hexagonal intermetallic Zr<sub>3</sub>Ir<sub>2</sub>AgAl<sub>3</sub> in P-62m was studied in PBEsol, where its density of states within about 0.2 eV of the Fermi energy equals 0.295 states/eV per atom, its G<sub>H</sub> equals 67.74 GPa, its Young's modulus (Voigt–Reuss–Hill average) equals 177.9 GPa, its second-order elastic constant C<sub>11</sub> equals 257.1 GPa, its second-order elastic constant C<sub>12</sub> equals 99.50 GPa and its second-order elastic constant C<sub>13</sub> equals 136.7 GPa.
rhombohedral Nb<sub>3</sub>C<sub>2</sub> (niobium carbide) in R-3c (on the lattice of Zr3C2) was studied in PBEsol (remark: doubtful), where its phonon-limited in-plane resistivity ρ<sub>ab</sub> at room temperature equals 145.4 uOhm cm, its phonon resistivity ρ<sub>ph</sub> parallel to c at room temperature equals 67.35 uOhm cm, its λ<sub>e</sub>-ph equals 1.145 and its mean free path of electrons at room temperature equals 1.454 nm.
Within r2SCAN, MnFeAl3 in Cmcm is found to have a density of states within about 0.4 eV of the Fermi energy of 0.495 states/eV per atom, a spin polarisation near the Fermi level of -44.93 % and a largest single-site spin moment (m<sub>max</sub>) of 3.275 μ_B.
tetragonal LaCd<sub>2</sub>SnGe (lanthanum cadmium tin germanide) in I4mm was studied in PBEsol, where its room-temperature resistivity equals 27 uOhm cm.
tetragonal Fe<sub>2</sub>Sr<sub>2</sub>OSe<sub>2</sub>F<sub>2</sub> in I4/mmm (at 12 GPa) was studied in OFR2, where its magnetic moment per atom equals 0.8 μB per atom.
Within revPBE0, tetragonal Cd<sub>3</sub>Se<sub>2</sub>Te in I-4m2 is found to have a V/N of 32 Å^3/atom.
Hf3ZrSe8 in P-3m1 was studied in HSE06, where its calculated smallest valence-to-conduction band gap at the same k-point equals 1.877 eV.
rhombohedral Zn<sub>2</sub>InGa<sub>3</sub>O<sub>8</sub> (zinc indium gallium oxide) in R-3m was studied in MACE-MPA-0 (machine-learned potential), where its V/N equals 11 Å^3/atom.
rhombohedral Al<sub>2</sub>In<sub>5</sub>As<sub>4</sub>P<sub>3</sub> in R3m (+2.25% shear strain between [1-100] and [0001]) was studied in r2SCAN, where its strain energy per atom equals 1.234 meV atom⁻¹ and its shearing stress equals 0.689 GPa.
Within PBEsol, V2Mn3Al in Cmmm (remark: doubtful; without LO-TO splitting) is found to have a highest Γ-point phonon frequency of 432 cm-1.
L12 SnPd<sub>3</sub> (-0.75% biaxial strain in the (111) plane) was studied in PBEsol (remark: without LO-TO splitting), where its highest Γ-point phonon frequency equals 215 cm-1.
Within HSE03, rhombohedral Tl<sub>3</sub>AsSe<sub>3</sub> in R3m (at 1.5 GPa) is found to have a calculated smallest valence-to-conduction band gap at the same k-point of 0.859 eV. Experimentally, Tl3AsSe3 (R3m) at ambient pressure has a band gap of 1.3 eV.